Simulation summary

Formula & Space group & Theory & Remark & Highest phonon wavenumber at q = 0 (without LO–TO splitting) [cm-1] \\
\hline
rock-salt ScP & Fm-3m & PBEsol & without LO-TO splitting & 323 \\